Simulation summary

compound; system; functional; remark; isotropic ¹¹⁵In hyperfine coupling [MHz]; principal ¹¹⁵In hyperfine value (smallest in size) [MHz]; principal ¹¹⁵In hyperfine value (middle in size) [MHz]; principal ¹¹⁵In hyperfine value (largest in size) [MHz]
low-density amorphous InGaZnO4 (4.75 g/cm³); "In atom (neighbours O at 2.12, 2.13, 2.27 and 2.28 Å; nearest metal Ga at 3.02 Å; 3.41 Å from the defect) with the most spin in its sphere at an O vacancy holding one H (charge 0; as H on metal; the missing O was bonded to 2 In and 1 Ga; nearest metals Ga at 1.7 Å, In at 2.7 Å, Zn at 3.3 Å, Ga at 3.3 Å and In at 3.4 Å)"; LAK on r²SCAN geometries; "not checked against measurements; a learned potential made the glass; the isotropic part lacks core polarization"; 6936; 6832; 6835; 7140